First-principles data

Within r²SCAN, Co4 H1 (P3̄m1) is found to have a net magnetic moment μ of 1.37 μB per atom.

BaS3 (Aea2) was studied in r2SCAN+rVV10, where its net magnetic moment μ equals 0.00 μB per atom.

Within r²SCAN, V3SiC (Cmcm) is found to have a net magnetic moment μ of 0.00 μB per atom.

Bi1 Li1 O6 Si2 (C2/c) was studied in r²SCAN, where its net magnetic moment μ equals 0.00 μB per atom.

Within r2SCAN+rVV10, In1 Te3 (Cmcm) is found to have a net magnetic moment μ of 0.00 μB per atom.

Ba1 O5 Pd1 Y2 (P4/mbm) was studied in r²SCAN, where its net magnetic moment μ equals 0.00 μB per atom.

ordered Cd₀.₂Zn₀.₈Te (P3m1) was studied in r2SCAN+rVV10, where its net magnetic moment μ equals 0.00 μB per atom.

Within r²SCAN, C3 Ta2 V1 (P3̄m1) is found to have a net magnetic moment μ of 0.00 μB per atom.

Within r2SCAN+rVV10, Cd2Sn2As3P (C2) is found to have a net magnetic moment μ of 0.00 μB per atom.

Within r2SCAN+rVV10, As1 Mg2 N3 (Cmc2₁) is found to have a net magnetic moment μ of 0.00 μB per atom.

Cd3 Tm5 (P6₃/mcm) was studied in r²SCAN (remark: 4f moments left out), where its net magnetic moment μ equals 0.00 μB per atom.

Bi1 Cs1 Pb3 (I4mm) was studied in r²SCAN, where its net magnetic moment μ equals 0.00 μB per atom.

Ni3Cu5 (Cmmm) was studied in OFR2 (remark: the magnetic order is undecided), where its net magnetic moment μ equals 0.00 μB per atom.

Bi3 Ni2 (R3̄c) was studied in r2SCAN+rVV10, where its net magnetic moment μ equals 0.00 μB per atom.

Within r²SCAN, Fe5 Zn4 (I4/mmm) is found to have a net magnetic moment μ of 1.45 μB per atom.

K4OsO5 (C2) was studied in r²SCAN, where its net magnetic moment μ equals 0.00 μB per atom.

Within r2SCAN+rVV10, In1 Nb3 O9 (P2₁/c) is found to have a net magnetic moment μ of 0.00 μB per atom.

NbCl₄ (niobium tetrachloride) (C2/m) was studied in r2SCAN+rVV10, where its net magnetic moment μ equals 0.00 μB per atom.

Hg2 Th1 (P6₃/mmc) was studied in optB86b-vdW, where its net magnetic moment μ equals 0.00 μB per atom.

Within r²SCAN, Ni1 Pr2 (C2/m) (remark: 4f moments left out) is found to have a net magnetic moment μ of 0.00 μB per atom.

Within r²SCAN, Au1 C3 Nb2 Ta2 (P6₃/mmc) is found to have a net magnetic moment μ of 0.00 μB per atom.

Within r²SCAN, Ni4Zn3Si (P4/mmm) is found to have a net magnetic moment μ of 0.00 μB per atom.

Au1 Cd2 K1 (R3m) was studied in vdW-DF3-opt2, where its net magnetic moment μ equals 0.00 μB per atom.

triclinic nickel metavanadate was studied in r²SCAN, where its net magnetic moment μ equals 0.00 μB per atom.

HoRu2SiC (Cmcm) was studied in r²SCAN (remark: 4f moments left out), where its net magnetic moment μ equals 0.00 μB per atom.

2H-CuAlO2 (P63/mmc) was studied in HSE, where its net magnetic moment μ equals 0.00 μB per atom.

Ni2 Pd3 (C2/c) was studied in r²SCAN, where its net magnetic moment μ equals 0.55 μB per atom.

Within r²SCAN, B1 Co1 Re1 (Pnma) is found to have a net magnetic moment μ of 0.00 μB per atom.

Within GGA-PBEsol, Bi6 Ir1 O12 (R3̄) is found to have a net magnetic moment μ of 0.00 μB per atom.

O2 Se1 Sm2 (P3̄m1) was studied in HSE06+D3 (remark: 4f moments left out), where its net magnetic moment μ equals 0.00 μB per atom.

Hg1 In3 Ir1 (Pm3̄m) was studied in r²SCAN, where its net magnetic moment μ equals 0.00 μB per atom.

Pr1 Rb1 Te4 (P4/nbm) was studied in r2SCAN+rVV10 (remark: 4f moments left out), where its net magnetic moment μ equals 0.00 μB per atom.